Task: estimate the r2SCAN result for intermetallic Y5Mg4Zr [No. 123].
Answer: Y-4d N(EF) per eV per Y atom 1.01 and Zr-4d N(EF) per eV per Zr atom 0.66

Q: What does r²SCAN+U give for ordered Cd0.5Zn0.5NiF4 [No. 65]?
A: The Vzz(Cd) is 4.93 ×10²¹ V/m², the quadrupole asymmetry parameter for cadmium is 0.16, the Vzz(Zn) is 1.45 ×10²¹ V/m², the quadrupole asymmetry parameter for zinc is 0.18, the unsigned quadrupole coupling constant (QCC) of Zn is 4.28 MHz and the highest NQR transition frequency for Zn is 1.28 MHz.

Q: What does r2SCAN give for strontium cobalt arsenide (SrCo2As2) [No. 139]?
A: The stiffness coefficient c11 is 158 GPa, the stiffness coefficient c12 is 25.7 GPa, the stiffness coefficient c13 is 57.2 GPa, the stiffness coefficient c33 is 87.5 GPa, the stiffness coefficient c44 is 40.0 GPa and the stiffness coefficient c66 is 54.3 GPa.

Task: estimate the r2SCAN result for La2Rh4Ge3Sb [P-4m2].
Answer: CIE L* 73, CIELAB a* 1, b* coordinate in CIELAB colour space 4 and C*ab 4

Task: estimate the r2SCAN result for intermetallic La3Y2Mg3 [No. 71].
Answer: d ln M/d ln V 8.40 and modulus of hydrostatic compression 34.3 GPa

Q: What does HSE06 give for AgGeSnTe3 [No. 11]?
A: The calculated band gap including spin-orbit coupling is 0.00 eV.

Task: estimate the r²SCAN+rVV10 result for lanthanum bismuth antimonide (La3BiSb2) [No. 71].
Answer: bulk modulus K 56 GPa

Q: What does r²SCAN shifted to the HSE06 gap+SOC give for InPo2Rb [No. 140]?
A: The n∞ is 3.00, the optical permittivity ε_opt is 9.01, the n(589 nm) is 3.24, the static electronic birefringence is 0.496, the Δn at 589 nm is 0.803 and the E_onset (direct absorption, α = 1/μm) is 1.35 eV.

Task: estimate the r²SCAN shifted to the HSE06 gap result for Na4Al3Ge3O12I [P-43n].
Answer: n∞ 1.58, optical permittivity ε_opt 2.48, n(589 nm) 1.60, Abbe number 42, E_onset (direct absorption, α = 1/μm) 4.87 eV and calculated optical absorption onset relative to Eg 0.03 eV

Task: estimate the r2SCAN result for Hf2ZrNi4Bi4 [I-42m].
Answer: band-gap shift per unit pressure 11.4 meV/GPa, calculated derivative of the band gap with respect to ln V -1.21 eV, calculated aV (lowest direct gap) -1.42 eV and modulus of hydrostatic compression 106 GPa

Task: estimate the r2SCAN result for MnAuAsO [P4/nmm].
Answer: mean atomic volume 18.6 Å³ per atom

Task: estimate the r²SCAN+U result for cesium iron molybdenum fluoride (CsFeMoF6) [No. 74].
Answer: magnetic moment at the Mo site 1.73 μB

Q: What does r²SCAN+rVV10 give for Fr2P2Si [No. 72]?
A: The average volume of francium atoms by Bader partitioning is 43.0 Å3, the average volume of silicon atoms by Bader partitioning is 9.3 Å3 and the average volume of phosphorus atoms by Bader partitioning is 37.1 Å3.

Task: estimate the r2SCAN result for Fe2P3S [No. 6].
Answer: mean atomic volume 13.0 Å³ per atom

Task: estimate the HSE06 result for ordered Rb0.5Na0.5GaH4 [No. 148].
Answer: calculated smallest direct gap 6.50 eV and calculated band gap including spin-orbit coupling 6.30 eV

Q: What does r2SCAN give for strontium magnesium palladium phosphide (Sr2MgPd4P3) [No. 115]?
A: The hyperbolic window width is 0.00 eV and the mean imaginary part of the interband dielectric function from 800 to 2500 nm is 24.

Q: What does r²SCAN+rVV10 give for C18H16Cl4N2O2 [P-1]?
A: The electron effective mass at 20° from the normal to the bc plane is 0.58 mₑ, the electron effective mass at 20° from [111] is 1.8 mₑ and the conduction-band effective mass 13° off the ac-plane normal is 4.5 mₑ.

Task: estimate the r²SCAN+U+rVV10 result for sodium calcium vanadium chloride (NaCaVCl6) [No. 163].
Answer: enthalpy of formation -2.03 eV atom⁻¹

Task: estimate the r²SCAN+rVV10 result for barium phosphide (BaP2) [No. 14].
Answer: bulk modulus K 42 GPa

Task: estimate the r2SCAN result for yttrium tantalum ruthenium boride (Y2TaRu5B2) [No. 127].
Answer: average volume of yttrium atoms by Bader partitioning 12.9 Å3, average volume of tantalum atoms by Bader partitioning 14.0 Å3, average volume of ruthenium atoms by Bader partitioning 17.5 Å3 and average volume of boron atoms by Bader partitioning 8.4 Å3

Q: What does r2SCAN give for intermetallic MgTi2 [No. 139]?
A: The real part of the dielectric function at 633 nm is 1.1 and the absorptive part ε2 of the complex permittivity for 633 nm light is 25.

Task: estimate the r2SCAN result for intermetallic Nb2Pt9Ga [No. 123].
Answer: mean atomic volume 15.5 Å³ per atom

Q: What does r2SCAN give for intermetallic LaY2Sn [No. 63]?
A: The magnetic moment at the La site is 0.26 μB and the magnetic moment at the Sn site is -0.05 μB.

Task: estimate the GW (G0W0 from r²SCAN) result for manganese hafnium fluoride (MnHfF6) [No. 148].
Answer: calculated band gap Eg 8.18 eV